Computed values

With PBEsol + transition-state theory with r²SCAN vibrations, we obtain for orthorhombic ScSi [#63] (0.2 atomic percent excess silicon) (remark: the same calculation in r2SCAN missed its lab check on diffusion in compounds; a lower path may exist) a diffusion activation energy Q of Sc along [010] for net transport, not tracer diffusion, at 300 °C of 2.74 eV, a log10 of the mass-transport (non-tracer) diffusion coefficient of Sc along the b axis in cm²/s at 100 °C of -41.5, a log10 of the mass-transport (non-tracer) diffusion coefficient of Sc along the b axis in cm²/s at 300 °C of -28.6 and a log10 of the mass-transport (non-tracer) diffusion coefficient of Sc along the b axis in cm²/s at 400 °C of -25.0.